Simulation summary

| formula | space group | case | method | remark | net reaction energy per atom removed [eV] |
|---|---|---|---|---|---|
| β-ZrF₄(100) with one extra ZrF₄ unit | - | reaction Zr* + 4 F* + 2 Sn(acac)2(g) → ZrF2(acac)2(g) + 2 SnF(acac)(g) at the added Zr atom (originally bonded to 6 F), periodic surface cell, 1.54 nm² in area | HSE06-D3(BJ)//r²SCAN+rVV10 | r2SCAN+rVV10 missed its lab check on which materials etch | 0.75 |
| glassy AlF₃ | - | reaction Al* + 3 F* + 3 Hhfac(g) → Al vacancy + Al(hfac)3(g) + 3 HF(g) at a top Al atom (originally bonded to 5 F), periodic surface cell, 1.39 nm² in area | rev-vdW-DF2//r²SCAN+rVV10 | r2SCAN+rVV10 missed its lab check on which materials etch; one site of one small amorphous model | 2.47 |
| glassy HfOF₂ | - | reaction Hf* + 4 F* + 2 CH4(g) → Hf vacancy + HfF2(CH3)2(g) + 2 HF(g) at a top Hf atom (originally bonded to 6 F), periodic surface cell, 1.39 nm² in area | RPBE//r²SCAN+rVV10 | r2SCAN+rVV10 missed its lab check on which materials etch; one site of one small amorphous model | 5.31 |
| bulk solid phase of YF₃ | Pnma | etch reaction YF3(s) + 3 Hacac(g) → Y(acac)3(g) + 3 HF(g) | RPBE//r²SCAN+rVV10 | only r2SCAN+rVV10 has a lab check's verdict | 1.99 |